Computed values

rev-vdW-DF2//r2SCAN+rVV10 run on otherwise clean InP(111)A (2×2), reaction Cl* + H* → HCl(g) (recombinative desorption) at two bonded surface atoms (In-Cl and P-H), slab model with a 1.80 nm² lateral cell (remark: r2SCAN+rVV10 missed its lab check on barriers) finished: activation energy = 1.06 eV, reverse barrier height with respect to the products in their adsorbed state = 0.14 eV, overall kinetic barrier for reaction and desorption (largest cumulative climb between any state and a later one) = 1.23 eV
r2SCAN+rVV10//rev-vdW-DF2 run on SiH2I adsorbed on Si-terminated CoSi2(111) precovered with 9.0 Cl per nm², 1.12 nm² cell (remark: the same calculation in rev-vdW-DF2 missed its lab check on clean surfaces; the surface itself rearranges; the layer rearranges into a higher form than its reference, and a lower one may exist; may include a further rebuilding of the surface) finished: formation energy E_f with respect to gaseous SiH4, HI and H2 = -0.09 eV, adsorption energy penalty vs. the clean surface (positive = weaker binding) = 1.86 eV
rev-vdW-DF2 run on an adlayer of CH3 on Al-terminated D023-ZrAl3(110), 1.47 nm² cell (remark: the surface itself rearranges; at best metastable in rev-vdW-DF2; may be far too high, as forms that rebuild the surface were set aside) finished: work function at a coverage of 12.2 per nm² = 4.28 eV, average Bader charge per adsorbate at a coverage of 12.2 nm⁻² = -0.76 e
HSE06 (relaxed in HSE06) + transition-state theory with r2SCAN prefactors run on V_O-2H complex in a-InGaO with In:Ga = 1:5, site mean (remark: a learned potential made the glass; not checked against measurements) finished: log10 of the rate per second for two H on metal sites converting to one H on metal and a hydroxyl, lowest-barrier path, charge 0, at 100 °C = -1.0, log10 of the rate per second for two H on metal sites converting to one H on metal and a hydroxyl, lowest-barrier path, charge 0, at 250 °C = 3.0, log10 of the rate per second for two H on metal sites converting to one H on metal and a hydroxyl, lowest-barrier path, charge 0, at 400 °C = 5.3
r2SCAN molecular dynamics run on F-terminated Si(100)-(2×1) (one F per dimer atom), recoil ejection of Si from the surface, single MD trajectory, 13.61 eV outward normal recoil of Si (4 Si-Si surface bonds, depth 2.71 Å below the top atom), cell area 1.18 nm², 0 K finished: maximum restoring force F_max on Si = 5.74 eV/Å, upward displacement of the Si atom at maximum force = 0.72 Å, polar ejection angle θ as the Si clears the surface = 12 °, kinetic energy of Si parallel to the surface at the moment of escape = 0.06 eV, lattice kinetic energy as the departing Si atom clears the slab = 1.70 eV, largest displacement of any substrate atom when the silicon atom breaks free of the surface = 1.87 Å
r2SCAN on HSE06 geometries run on wurtzite AlN, Zr at the Al position complexed with Ge at the Al position, charge +1, spin 1/2, about Cs symmetry, nucleus: N with 1 Ge at 1.85 Å, 2 Al at 1.91 Å and 1 Zr at 2.24 Å, 2.24 Å from the atom with the most spin (remark: this charge is never the stable one) finished: quadrupolar coupling constant C_Q for nitrogen-14 = 2.01 MHz, atomic spin population (Voronoi partitioning) = 0.051 electrons
transition-state theory on r2SCAN+rVV10 with PBEsol's prefactor run on one Mg adatom at the triangular-microfaceted B step of the Ti(0001) surface (remark: this method missed its lab check on barriers; only a scale, as the barrier is under 3 kT) finished: Γ_edge per path for hops along the step foot at 400 °C = 2e+11 s⁻¹
DFT-r2SCAN run on In-Zn-O in the amorphous phase (In:Zn at. ratio 1:2), Zn atom (bonded to 4 O; 2.77 Å from the defect) at interstitial H (charge -1; as a hydroxyl; nearest metals Zn at 2.5 Å, Zn at 2.6 Å, Zn at 2.7 Å, Zn at 2.8 Å and Zn at 2.9 Å) (remark: such values missed their lab check; a learned potential made the glass; it may ionize in a larger cell; metals trap two of the electrons, and in HSE06 such forms are almost never as stable as charge +1; includes a lasting rearrangement of the glass) finished: nuclear quadrupole coupling constant C_Q of ⁶⁷Zn = 14.5 MHz, EFG tensor asymmetry = 0.44
r2SCAN+rVV10 run on monoclinic (P21/c) ZrO2 with Ca on 3.12% of the cation sites and W on 3.12% of the cation sites, stress-free, one quasi-random Zr30CaWO64 cell (remark: not checked against measurements) finished: smallest of the three pseudocubic lattice parameters = 5.129 Å, middle pseudocubic lattice parameter = 5.234 Å, longest edge of the pseudocubic cell = 5.281 Å
DFT-r2SCAN run on W [Im-3m], substitutional Be (remark: not checked against measurements) finished: dissolution energy of Be, referenced to bulk Be = 1.13 eV
rev-vdW-DF2 run on adsorbed In monomer on the clean (001) surface of beta-Mo2N finished: d_TS(ad–N), shortest, lowest-barrier hop = 2.59 Å, height above the topmost atom of the clean surface at the saddle point of the lowest-barrier hop = 2.13 Å, q_Bader at the saddle point of the easiest hop = 0.18 e, magnitude of the adatom's Hirshfeld spin moment at the transition state of the lowest-barrier hop = 0.00 Bohr magnetons
HSE06 on r2SCAN geometries run on a-InGaZnO4 model prepared by cooling at 3 K/ps, In atom (bonded to 5 O; to 4 O without the defect; 3.52 Å from the defect) at an O vacancy holding one H (charge -1; as H on metal; the missing O was bonded to 3 Ga; nearest metals Ga at 1.7 Å, Ga at 2.0 Å, Ga at 2.2 Å, Ga at 3.0 Å and Zn at 3.3 Å) (remark: such values missed their lab check, which had only other elements; a learned potential made the glass; metals trap two of the electrons, and in HSE06 such forms are almost never as stable as charge +1) finished: ¹¹⁵In nuclear quadrupole coupling constant (C_Q) = -162 MHz
rev-vdW-DF2 with HSE06 band edges run on BiSbTe3 [P2/m], Ta at the Sb position, ordered compound, μ_i set to the pure elements (remark: an unsure finite-size correction; not checked against measurements) finished: energy of defect formation with the Fermi level at the gap centre = 0.50 eV, lowest-formation-energy charge state at midgap = 2 e
DFT-HSE06 run on near-interface V_Si for SiO2 on polar-face 4H-SiC (model 3), 4H-SiC (0001) (Si face) against SiO2, interface 1, 0.6 Å deep on the 4H-SiC side, C_3O_1 site (remark: one site in one model; the defect moves or rebonds away from this site; its rebonding leaves an atom further out short of a bond) finished: net spin moment of the cell at charge +2 = 0.00 Bohr magnetons, shortest distance between neighboring atoms across the vacancy, O-C, charge state +2 = 1.23 Å
DFT-r2SCAN run on Zn at the Σ9 (111)/(-1-15)[1-10] asymmetric tilt grain boundary in fcc Cu, substituting for Cu 3.2 Å from the boundary plane, one solute atom per 1.00 nm² (remark: this method missed its lab check) finished: dopant or impurity segregation energy, bulk Cu substitutional site as zero (negative if trapped) = -0.05 eV
HSE06-D3(BJ)//r2SCAN+rVV10 run on (10-14) MnCl2, reaction MnH* + Cl* → Mn vacancy + MnHCl(g) at a top Mn atom (originally bonded to 5 Cl), periodic surface cell, 1.58 nm² in area (remark: not checked against measurements) finished: desorption energy of the volatile etch product = 2.70 eV
r2SCAN + T-matrix and Boltzmann transport run on zinc-blende GaAs [F-43m], Hf on Ga's site, neutral, 1 unpaired electron, 1e20 defects/cm³ (remark: this method missed its lab check; leaves out scattering by the defect's spin or reorientation; the force constants are rough; sensitive to a small gap between the defect's levels) finished: lattice thermal conductivity at 300 K with defect scattering from the mass difference only = 27.3 W m-1 K-1, lattice thermal conductivity at 300 K with defect scattering from force-constant changes only = 25.2 W m-1 K-1
RPBE on rescaled rev-vdW-DF2 geometries run on interstitial H atom in the subsurface layers of the Al/Ru-terminated RuAl(110) slab, most favorable subsurface site in the 2.15–4.3 Å depth range for the most weakly adsorbed atom at a coverage of 10.5 H atoms per nm² (8 per supercell), the rest left on the surface (remark: the same calculation in rev-vdW-DF2 missed its lab check on pure metals) finished: relative energy (on-surface hydrogen taken as zero) = 0.89 eV
r2SCAN ΔSCF on r2SCAN+rVV10 geometries run on a-HfO2 with F coverage of 6.7 nm⁻², O atom (bonded to C, and to Hf of the surface; accepting an H bond from O) of intact adsorbed acetylacetone (enol), adsorbate coverage of 0.84 per nm² (remark: not checked against measurements; one small patch, and a learned potential made the glass; the surface is metastable, as it has a lower form) finished: O 1s binding energy shift relative to O bonded to C in gas-phase acetylacetone = 1.19 eV, initial-state part of the O 1s shift (relative to O bonded to C in gaseous Hacac) = 2.44 eV, screening (final-state) part of the O 1s binding-energy shift vs. O bonded to C in gas-phase acetylacetone = -1.25 eV
r2SCAN ΔSCF run on In-Ga-O in the amorphous phase (In:Ga at. ratio 3:1), Ga atom (neighbours O at 1.86, 1.98, 1.98, 1.98 and 2.03 Å; nearest metal In at 2.83 Å), quenched, defect-free, sample ID 7 (remark: not checked against measurements; a learned potential made the glass) finished: E_B(Ga 2p) − ⟨E_B(Ga 2p, defect-free film)⟩ = 0.21 eV
rev-vdW-DF2 run on reaction RuCl4* + Zn* → RuCl3* + ZnCl* on Ru(0001) precovered with 15.7 Zn per nm², slab area 1.02 × 10⁻¹⁴ cm² per cell (remark: this method missed its lab check on clean surfaces' barriers; the path's real top is probably higher; the barrier may be too low, as DFT didn't follow the whole path; only an estimate, as no saddle converged) finished: activation energy relative to the separately adsorbed reactants = 0.31 eV
DFT-HSE06 run on an O vacancy near the interface of amorphous HfO2 on amorphous Al2O3, 0.9 Å into the amorphous Al2O3 from interface 1, at a site bonded to 2 Al + 1 Hf (remark: one site in one model; this method missed its lab check) finished: isotropic Al-27 hyperfine coupling constant of the atom with the largest spin density, charge state +1 = 561.8 MHz
PBEsol on r2SCAN geometries run on VN [P-6m2], dissolved Cd, rich limits set by the pure elements or spontaneous vacancies, ignoring other compounds (remark: not checked against measurements; a structure wasn't relaxed in its final electronic state) finished: equilibrium E_a for interstitial diffusion from the ground-state site, V-rich = 10.59 eV, equilibrium E_a for interstitial diffusion from the ground-state site, N-rich = 13.35 eV
rev-vdW-DF2//r2SCAN+rVV10 run on Pd(111) slab, initially bare, with Cl surface coverage of 15.3 atoms per square nanometre, removal of one surface atom as Pd(g), periodic surface cell, 0.79 nm² in area (remark: not checked against measurements; a rebuilt layer, which a real surface needn't reach; an upper bound; its electronic state is in doubt; r2SCAN+rVV10's magnetism here may be an artefact) finished: removal energy at the easiest site found, with any ligands taken from the surface = 3.97 eV